Calculated properties

formula  symmetry  theory  density of states within about 0.4 eV of the Fermi level [states/eV per atom]
La$_{5}$Ag$_{2}$Zn  I4/mcm  HSE03  0.987